(11-20)-oriented hexagonal Sc4InBiN2 surface (P-6m2), 4.9 Å thick film / r2SCAN+SOC (remark: doubtful: it includes the strain energy of another functional's geometry) / surface energy 1.30 J/m2
(100)-oriented tetragonal Y2Sc2Ge2N surface (I4/mmm), 8.5 Å thick film / DFT-PBEsol / surface energy 1.52 J/m2
(001)-oriented triclinic KHSe3 surface (P-1), 6.3 Å thick film / PET-OMat-S (machine-learned potential) / surface energy 0.11 J/m2
W3MoCr2 (P4/mmm), (110) surface, 8.6 Å film / r2SCAN+rVV10 / surface energy 3.71 J/m2
DyCu2Si2 (I4/mmm), (100) surface, 3.9 Å film / PBEsol+SOC / surface energy 1.71 J/m2
CrPt3 (P63/mmc), (0001) surface, 4.5 Å film / r2SCAN+rVV10 / surface energy 2.10 J/m2
(010)-oriented monoclinic GaAl4As2Sb3 surface (Cm), 6.3 Å thick film / DFT (LDA) (remark: doubtful: it includes the strain energy of another functional's geometry) / surface energy 0.81 J/m2
(10-11)-oriented rhombohedral calcium titanium trioxide surface (R-3), 4.4 Å thick film / DFT-HSE06 / surface energy 0.91 J/m2